Calculated properties

ωB97X-D3(BJ) run on gaseous TiCpF, name: (cyclopentadienyl)fluorotitanium finished: shortest Ti-C distance (center to ligand) = 2.326 Å, longest Ti-C distance (center to ligand) = 2.389 Å, Ti-F distance = 1.849 Å, Cp-Ti-F angle = 176 degrees
PBE0-D3(BJ) run on gaseous Ti(MeCp)(OMe)3 finished: shortest Ti-C distance (centre to ligand) = 2.367 Å, longest Ti-C distance (centre to ligand) = 2.415 Å, shortest Ti-O distance (centre to ligand) = 1.800 Å, longest Ti-O distance (centre to ligand) = 1.834 Å, intrinsic atomic orbital charge on the central Ti = 1.44 e, Bader charge on the central Ti = 2.18 e
PBE0-D3(BJ) run on gaseous TiCp(OtBu)3 finished: shortest Ti-C distance (centre to ligand) = 2.394 Å, longest Ti-C distance (centre to ligand) = 2.423 Å, shortest Ti-O distance (centre to ligand) = 1.786 Å, longest Ti-O distance (centre to ligand) = 1.813 Å, intrinsic atomic orbital charge on the central Ti = 1.43 e, Bader charge on the central Ti = 2.21 e
ωB97X-D3(BJ) run on gaseous TiCpMe⁺, doublet, cation of: (cyclopentadienyl)(methyl)titanium finished: shortest Ti-C distance (center to ligand) = 2.040 Å, longest Ti-C distance (center to ligand) = 2.339 Å, C-Ti-Cp angle = 176 degrees
ωB97X-D3(BJ) run on gaseous TiCpCl, name: chloro(cyclopentadienyl)titanium finished: shortest Ti-C distance (center to ligand) = 2.314 Å, longest Ti-C distance (center to ligand) = 2.378 Å, Ti-Cl distance = 2.279 Å, Cl-Ti-Cp angle = 178 degrees
ωB97X-D3(BJ) run on gaseous TiCp(NH2)2, name: diamido(cyclopentadienyl)titanium finished: shortest Ti-C distance (center to ligand) = 2.351 Å, longest Ti-C distance (center to ligand) = 2.375 Å, Ti-N distance (center to ligand) = 1.923 Å, smallest Cp-Ti-N angle = 120 degrees, largest Cp-Ti-N angle = 123 degrees, N-Ti-N angle = 117 degrees
PBE0-D3(BJ) run on gaseous TiCp2(NEt2)2 finished: shortest Ti-C distance (centre to ligand) = 2.426 Å, longest Ti-C distance (centre to ligand) = 2.498 Å, Ti-N distance (centre to ligand) = 1.979 Å, intrinsic atomic orbital charge on the central Ti = 1.27 e, Bader charge on the central Ti = 1.96 e
ωB97X-D3(BJ) run on gaseous Ti(vinyl)4⁺, doublet, rearranged, cation of: tetravinyltitanium finished: shortest Ti-C distance = 1.983 Å
ωB97X-D3(BJ) run on gaseous TiCp2Cl⁻, triplet, anion of: chlorobis(cyclopentadienyl)titanium finished: shortest Ti-C distance (center to ligand) = 2.364 Å, longest Ti-C distance (center to ligand) = 2.428 Å, Ti-Cl distance = 2.504 Å, Cl-Ti-Cp angle = 109 degrees, Cp-Ti-Cp angle = 142 degrees
ωB97X-D3(BJ) run on gaseous TiCp2Me2, name: bis(cyclopentadienyl)dimethyltitanium finished: shortest Ti-C distance (center to ligand) = 2.140 Å, longest Ti-C distance (center to ligand) = 2.399 Å, C-Ti-C angle = 90 degrees, C-Ti-Cp angle = 106 degrees, Cp-Ti-Cp angle = 135 degrees
ωB97X-D3(BJ) run on gaseous TiCpF2⁻, triplet, anion of: (cyclopentadienyl)difluorotitanium (remark: a ground state's spin is unsure) finished: shortest Ti-C distance (center to ligand) = 2.357 Å, longest Ti-C distance (center to ligand) = 2.432 Å, Ti-F distance (center to ligand) = 1.919 Å, smallest Cp-Ti-F angle = 125 degrees, largest Cp-Ti-F angle = 130 degrees, F-Ti-F angle = 105 degrees
ωB97X-D3(BJ) run on gaseous TiCpH⁺, doublet, cation of: (cyclopentadienyl)hydridotitanium finished: shortest Ti-C distance (center to ligand) = 2.257 Å, longest Ti-C distance (center to ligand) = 2.323 Å, Ti-H distance (center to ligand) = 1.713 Å, Cp-Ti-H angle = 178 degrees
ωB97X-D3(BJ) run on gaseous TiCpBr⁺, doublet, cation of: bromo(cyclopentadienyl)titanium finished: shortest Ti-C distance (center to ligand) = 2.254 Å, longest Ti-C distance (center to ligand) = 2.320 Å, Ti-Br distance = 2.323 Å, Br-Ti-Cp angle = 176 degrees
PBE0-D3(BJ) run on gaseous Ti(MeCp)(OtBu)3 finished: shortest Ti-C distance (centre to ligand) = 2.382 Å, longest Ti-C distance (centre to ligand) = 2.452 Å, shortest Ti-O distance (centre to ligand) = 1.795 Å, longest Ti-O distance (centre to ligand) = 1.822 Å, intrinsic atomic orbital charge on the central Ti = 1.42 e, Bader charge on the central Ti = 2.20 e
ωB97X-D3(BJ) run on gaseous TiCp2Me, name: bis(cyclopentadienyl)(methyl)titanium finished: shortest Ti-C distance (center to ligand) = 2.159 Å, longest Ti-C distance (center to ligand) = 2.379 Å, C-Ti-Cp angle = 110 degrees, Cp-Ti-Cp angle = 139 degrees
PBE0-D3(BJ) run on gaseous TiCpI3 finished: shortest Ti-C distance (centre to ligand) = 2.331 Å, longest Ti-C distance (centre to ligand) = 2.346 Å, Ti-I distance (centre to ligand) = 2.591 Å, intrinsic atomic orbital charge on the central Ti = 0.96 e, Bader charge on the central Ti = 1.74 e